{"compound": "HfCrFeAl", "space_group": "F-43m, no. 216", "system": "zinc dopant on an iron site (ZnFe), 1 in 8", "method": "r²SCAN", "total magnetic moment per cell [Bohr magnetons]": 24, "maximum local spin moment [Bohr magnetons]": 3.420}